When Bi1 C2 O6 Tl1 (C2/c) is calculated with r2SCAN+SOC, the spin-orbit-induced spin splitting in the valence band is 0.00 meV, the spin-splitting parameter α of the valence band is 0.00 eV Å, the spin-orbit-induced spin splitting in the conduction band is 0.00 meV and the k-linear conduction-band spin-splitting coefficient is 0.00 eV Å. When Ba1 F1 Mg1 Sb1 (P4/nmm) is calculated with r2SCAN+SOC, the spin-orbit-induced spin splitting in the valence band is 0.00 meV, the spin-splitting parameter α of the valence band is 0.00 eV Å, the spin-orbit-induced spin splitting in the conduction band is 0.00 meV and the k-linear conduction-band spin-splitting coefficient is 0.00 eV Å. When Li7H5O (Cmcm) is calculated with r2SCAN+SOC, the spin-orbit-induced spin splitting in the valence band is 0.00 meV, the spin-splitting parameter α of the valence band is 0.00 eV Å, the spin-orbit-induced spin splitting in the conduction band is 0.00 meV and the k-linear conduction-band spin-splitting coefficient is 0.00 eV Å. When Cu2 I3 Rb1 (Pnma) is calculated with r2SCAN+SOC, the spin-orbit-induced spin splitting in the valence band is 0.00 meV, the spin-splitting parameter α of the valence band is 0.00 eV Å, the spin-orbit-induced spin splitting in the conduction band is 0.00 meV and the k-linear conduction-band spin-splitting coefficient is 0.00 eV Å. We ran r2SCAN+SOC on Ba1 Ca1 Mg1 Sb2 (Cmc2_1) and found that its spin-orbit-induced spin splitting in the valence band is 26 meV, its spin-splitting parameter α of the valence band is 0.50 eV Å, its spin-orbit-induced spin splitting in the conduction band is 0.00 meV and its k-linear conduction-band spin-splitting coefficient is 0.08 eV Å. When Ca2SiB2O7 (P-421m) is calculated with r2SCAN+SOC, the spin-orbit-induced spin splitting in the valence band is 3 meV and the spin-orbit-induced spin splitting in the conduction band is 0.00 meV. We ran r2SCAN+SOC on Au1 Li3 S2 (Ibam) and found that its spin-orbit-induced spin splitting in the valence band is 0.00 meV, its spin-splitting parameter α of the valence band is 0.00 eV Å, its spin-orbit-induced spin splitting in the conduction band is 0.00 meV and its k-linear conduction-band spin-splitting coefficient is 0.00 eV Å. We ran r2SCAN+SOC on Ba1 H1 P1 (R3m) and found that its spin-orbit-induced spin splitting in the valence band is 0.00 meV, its spin-orbit-induced spin splitting in the conduction band is 0.00 meV and its k-linear conduction-band spin-splitting coefficient is 0.11 eV Å. We ran r2SCAN+SOC on I1 O5 Rb3 (Cmcm) and found that its spin-orbit-induced spin splitting in the valence band is 0.00 meV, its spin-splitting parameter α of the valence band is 0.00 eV Å, its spin-orbit-induced spin splitting in the conduction band is 0.00 meV and its k-linear conduction-band spin-splitting coefficient is 0.00 eV Å. We ran r2SCAN+SOC on Cs2 O12 Sn1 W3 (C2) and found that its spin-orbit-induced spin splitting in the valence band is 4 meV and its spin-orbit-induced spin splitting in the conduction band is 200 meV. We ran r2SCAN+SOC on C12H12Br2N4O3 (P2_1) and found that its spin-orbit-induced spin splitting in the valence band is 8 meV and its spin-orbit-induced spin splitting in the conduction band is 0.00 meV. When RbLiPbCl6 (P312) is calculated with r2SCAN+SOC, the spin-orbit-induced spin splitting in the valence band is 15 meV, the spin-splitting parameter α of the valence band is 0.06 eV Å and the spin-orbit-induced spin splitting in the conduction band is 0.00 meV. When Ag1 Pt2 Se4 (P2/m) is calculated with r2SCAN+SOC, the spin-orbit-induced spin splitting in the valence band is 0.00 meV, the spin-splitting parameter α of the valence band is 0.00 eV Å, the spin-orbit-induced spin splitting in the conduction band is 0.00 meV and the k-linear conduction-band spin-splitting coefficient is 0.00 eV Å. We ran r2SCAN+SOC on Ba3 O4 Sn1 (Pmn2_1) and found that its spin-orbit-induced spin splitting in the valence band is 0.00 meV, its spin-splitting parameter α of the valence band is 0.09 eV Å and its spin-orbit-induced spin splitting in the conduction band is 0.00 meV. When N2 O1 Zr2 (P1) is calculated with r2SCAN+SOC, the spin-orbit-induced spin splitting in the valence band is 13 meV and the spin-orbit-induced spin splitting in the conduction band is 0.00 meV. We ran r2SCAN+SOC on As1 H1 Na2 O4 (P2_1) and found that its spin-orbit-induced spin splitting in the valence band is 0.00 meV and its spin-orbit-induced spin splitting in the conduction band is 0.00 meV. When H8 K3 Tc1 (I-42m) is calculated with r2SCAN+SOC, the spin-orbit-induced spin splitting in the valence band is 0.00 meV, the spin-orbit-induced spin splitting in the conduction band is 8 meV and the k-linear conduction-band spin-splitting coefficient is 0.13 eV Å. When C14H12CdN6O6 (P2_1/c) is calculated with r2SCAN+SOC, the spin-orbit-induced spin splitting in the valence band is 0.00 meV, the spin-splitting parameter α of the valence band is 0.00 eV Å, the spin-orbit-induced spin splitting in the conduction band is 0.00 meV and the k-linear conduction-band spin-splitting coefficient is 0.00 eV Å. We ran r2SCAN+SOC on Cu1 S2 Y1 (P-42_1m) and found that its spin-orbit-induced spin splitting in the valence band is 0.00 meV and its spin-orbit-induced spin splitting in the conduction band is 0.00 meV. When Ca2 O7 Si2 Zn1 (P-42_1m) is calculated with r2SCAN+SOC, the spin-orbit-induced spin splitting in the valence band is 0.00 meV and the spin-orbit-induced spin splitting in the conduction band is 0.00 meV. We ran r2SCAN+SOC on Cu2MgO4 (Pbcm) and found that its spin-orbit-induced spin splitting in the valence band is 0.00 meV, its spin-splitting parameter α of the valence band is 0.00 eV Å, its spin-orbit-induced spin splitting in the conduction band is 0.00 meV and its k-linear conduction-band spin-splitting coefficient is 0.00 eV Å. When Ba4 P4 Si1 (P-43n) is calculated with r2SCAN+SOC, the spin-orbit-induced spin splitting in the valence band is 0.00 meV and the spin-orbit-induced spin splitting in the conduction band is 0.00 meV. We ran r2SCAN+SOC on TlLaSe2 (R-3m) and found that its spin-orbit-induced spin splitting in the valence band is 0.00 meV, its spin-splitting parameter α of the valence band is 0.00 eV Å, its spin-orbit-induced spin splitting in the conduction band is 0.00 meV and its k-linear conduction-band spin-splitting coefficient is 0.00 eV Å. When Cs4 O3 Zn1 (P2_1/c) is calculated with r2SCAN+SOC, the spin-orbit-induced spin splitting in the valence band is 0.00 meV, the spin-splitting parameter α of the valence band is 0.00 eV Å, the spin-orbit-induced spin splitting in the conduction band is 0.00 meV and the k-linear conduction-band spin-splitting coefficient is 0.00 eV Å. When K3BiZn2O6 (C2/m) is calculated with r2SCAN+SOC, the spin-orbit-induced spin splitting in the valence band is 0.00 meV, the spin-splitting parameter α of the valence band is 0.00 eV Å, the spin-orbit-induced spin splitting in the conduction band is 0.00 meV and the k-linear conduction-band spin-splitting coefficient is 0.00 eV Å. When Ir1 Na3 O6 Sc2 (C2/m) is calculated with r2SCAN+SOC, the spin-orbit-induced spin splitting in the valence band is 0.00 meV, the spin-splitting parameter α of the valence band is 0.00 eV Å, the spin-orbit-induced spin splitting in the conduction band is 0.00 meV and the k-linear conduction-band spin-splitting coefficient is 0.00 eV Å. When I1 In1 S1 (Pmmn) is calculated with r2SCAN+SOC, the spin-orbit-induced spin splitting in the valence band is 0.00 meV, the spin-splitting parameter α of the valence band is 0.00 eV Å, the spin-orbit-induced spin splitting in the conduction band is 0.00 meV and the k-linear conduction-band spin-splitting coefficient is 0.00 eV Å. We ran r2SCAN+SOC on skutterudite CoAs3 (Im-3) and found that its spin-orbit-induced spin splitting in the valence band is 0.00 meV, its spin-splitting parameter α of the valence band is 0.00 eV Å, its spin-orbit-induced spin splitting in the conduction band is 0.00 meV and its k-linear conduction-band spin-splitting coefficient is 0.00 eV Å. We ran r2SCAN+SOC on (N2H5)2(C2N8) (P-1) and found that its spin-orbit-induced spin splitting in the valence band is 0.00 meV, its spin-splitting parameter α of the valence band is 0.00 eV Å, its spin-orbit-induced spin splitting in the conduction band is 0.00 meV and its k-linear conduction-band spin-splitting coefficient is 0.00 eV Å. When Ag2 S2 Sn1 Te1 (Imm2) is calculated with r2SCAN+SOC, the spin-orbit-induced spin splitting in the valence band is 20 meV, the spin-splitting parameter α of the valence band is 1.1 eV Å, the spin-orbit-induced spin splitting in the conduction band is 40 meV and the k-linear conduction-band spin-splitting coefficient is 1.6 eV Å. When Mg2UO2(PO4)2 (C2/m) is calculated with r2SCAN+SOC, the spin-orbit-induced spin splitting in the valence band is 0.00 meV, the spin-splitting parameter α of the valence band is 0.00 eV Å, the spin-orbit-induced spin splitting in the conduction band is 0.00 meV and the k-linear conduction-band spin-splitting coefficient is 0.00 eV Å. We ran r2SCAN+SOC on KAuI4 (P21/c) and found that its spin-orbit-induced spin splitting in the valence band is 0.00 meV, its spin-splitting parameter α of the valence band is 0.00 eV Å, its spin-orbit-induced spin splitting in the conduction band is 0.00 meV and its k-linear conduction-band spin-splitting coefficient is 0.00 eV Å.